DFT results

[r2SCAN+rVV10] Ge2SiAs3 [C2/m]: in-plane electron effective mass = 0.35 mₑ, density of states effective mass for electrons = 1.0 mₑ, effective DOS N_c (T = 300 K) = 2.6e+19 per cm³, energy difference between the first and second conduction bands = 0.26 eV, m_h* = 0.46 mₑ, intralayer hole effective mass = 0.66 mₑ
[r2SCAN+rVV10] titanium tin fluoride TiSn₆F₁₆ [C2/c]: in-plane electron effective mass = 45 mₑ, density of states effective mass for electrons = 29 mₑ, effective DOS N_c (T = 300 K) = 4e+21 per cm³, energy difference between the first and second conduction bands = 0.00 eV, m_h* = 3.6 mₑ, intralayer hole effective mass = 3.8 mₑ